The (010) facet of NiTaGe (space group Pnma, #62) (3.7 Å thick film) was studied in HSE06, where its DOS within ~0.2 eV of E_F equals 0.339 states/eV per atom.
Within HISS, the (11-20) facet of HfGa2CdO6 (space group P-3m1, #164) (6.8 Å thick film) (remark: doubtful: it includes the strain energy of another functional's geometry) is found to have an E_surf of 0.9 J m⁻².
Lead replacing tin (Pb_Sn) in SnNi4Sr2As3 (space group P-4m2, #115) (sublattice concentration 1/4) was studied in HSE06, where its substitution energy E_sub equals 0.7 eV.
Ag4Mg7Ca3 (space group C2/m, #12) was studied in PBEsol, where its DOS within ~0.4 eV of E_F equals 0.531 states/eV per atom.